Computed values

| Compound | Symmetry | Case | Method | Remark | Result |
|---|---|---|---|---|---|
| β-Si3N4 | P63/m | H on N's site, 2c (on the threefold axis) N site, charge +2 | HSE06 | its small supercell probably lowers the symmetry | d(H–Si) to the closest Si atom 1.76 Å; separation of hydrogen from its 2nd nearest neighbouring silicon atom 1.77 Å; distance between H and its 3rd closest Si neighbor 2.68 Å |
| bare Ge(001)-2×1 surface | - | reaction SiH3CH3(g) → SiH2CH3* + H* (dissociative adsorption; SiH2CH3 goes to the Ga atom and H to the Ge atom) at the two atoms of one dimer (bare Ge and bare Ga), in-plane supercell area 2.56 nm² | r²SCAN+rVV10 | this method missed its lab check on barriers; one fragment hasn't reached its own site; other bonds change too | ΔE‡_rev 0.30 eV |
| intermediate in the aqueous oxidation of the Ga-N bond of Ga(OH)2(H2O)-NH2 (a cluster model of GaN) by H2O2 | - | 3 further explicit waters, etchant at 1 mol/L, multistep oxidation; at this point: with the bond whole and a new group other than water on the metal | B3LYP-D4/C-PCM | - | Ga(central)–N(leaving) bond length 1.984 Å |
| a free-standing (111) film of 2 cation layers cut from monoclinic (P21/c) Hf0.5Zr0.5O2 | - | Hf and Zr in alternate planes, with 4 H2O taken up on each face per 49 Å² cell | one-shot HSE06 on r²SCAN+rVV10 orbitals and geometries | not checked against measurements; sensitive to the arrangement of H | shift in bulk-based ionization potential from the bare-slab value (averaged over both surfaces) -0.84 eV |
| a-Ga$_{2}$O$_{3}$ | - | O atom (bonded to 3 Ga at 1.88 to 2.02 Å), sample 1, generated by quenching, no defect introduced | LAK on r²SCAN geometries | such values missed their lab check; a learned potential made the glass | ¹⁷O quadrupolar coupling constant C_Q 4.21 MHz |
| a 4-atom Ru cluster on TiN(111), with a full layer of O in the places of the next N | - | lowest flat-lying form | r²SCAN+rVV10 | an idealized termination | shortest intracluster Ru–Ru distance 2.23 Å; min. distance to a surface oxygen atom 1.97 Å; Σq_Bader over the cluster atoms 1.49 e; net spin magnetisation of the cluster by Hirshfeld partitioning 0.3 μ_B; cluster/support interaction energy with the isolated cluster kept at its adsorbed geometry (positive for attraction) 4.17 eV |
| Nb grown pseudomorphically on Rh(100) | - | - | r²SCAN+rVV10 | this method missed its lab check on wetting | formation energy per atom of monolayer 1 relative to the unstrained bulk metal (negative = wetting) -0.27 eV; formation energy per atom of monolayer 2 relative to the unstrained bulk metal -0.13 eV; formation energy per atom of monolayer 3 relative to the unstrained bulk metal 0.21 eV; formation energy of the first monolayer per unit area, from the bulk metal and the bare substrate -0.60 J/m2; −E$_{ads}$ per atom for the first monolayer, relative to free atoms (positive = bound) 7.03 eV; energy per film atom to move the first monolayer from on top of the substrate to just below its top layer -0.85 eV |
| gaseous Si(iPr)4⁺ | - | doublet, cation of: tetraisopropylsilane | ωB97X-D3(BJ) | - | shortest centre–ligand Si–C bond distance 1.866 Å; maximum centre-to-ligand Si–C distance 2.217 Å; smallest carbon–silicon–carbon angle 100 deg; largest ∠C–Si–C 119 deg |
| hcp rhenium | - | geometry optimized at the r²SCAN level | LAK | the lattice has imaginary phonons at 295 K in one or more functionals | ballistic conductance per unit area across the (0001) plane 1.46 ×10¹⁵ S/m²; ballistic conductance per unit area across the (10-10) plane 1.02 ×10¹⁵ S/m²; ballistic conductance per unit area across the (11-20) plane 1.02 ×10¹⁵ S/m²; ballistic conductance per unit area across the (10-11) plane 1.13 ×10¹⁵ S/m² |
| surface reaction CH$_{2}$C_ads → CH$_{2}$_ads + C$_{ads}$ at the Ni/Si-terminated (111) surface of NiSi | - | - | harmonic transition-state theory on rev-vdW-DF2 | this method missed its lab check on barriers; the saddle has no imaginary mode on a rigid slab | log10 k$_{f}$(200 °C) in s⁻¹ -10.2; log10 k$_{f}$(300 °C) in s⁻¹ -6.1; log10 k$_{f}$(400 °C) in s⁻¹ -3.2 |
| LuNiBC | P4/nmm | geometry optimized at the r²SCAN level | LAK + Boltzmann transport with a constant mean free path | not checked against measurements | transverse ordinary magnetoresistance Δρ/ρ$_{0}$ (three-axis mean, B × mean free path = 100 T·nm) 0.54 %; transverse ordinary magnetoresistance Δρ/ρ$_{0}$ (three-axis mean, B × mean free path = 1000 T·nm) 18 %; orbital Δρ/ρ (B ∥ I, three-axis average, Bℓ = 100 T nm) 0.17 %; orbital Δρ/ρ (B ∥ I, three-axis average, Bℓ = 1000 T nm) 3.5 % |
| m-hafnium dioxide | - | Si$_\text{i}$ diffusion, path: the lowest for long-range travel within one plane, charge +4 | PBEsol | not checked against measurements | activation barrier for hopping 2.28 eV; migration volume (positive if pressure raises the barrier) -4.9 Å^3; biaxial strain sensitivity of the activation energy for migration, (001) plane, tension positive -85 meV/%; slope of the hopping barrier versus tensile strain for uniaxial loading along [100] 122 meV/% |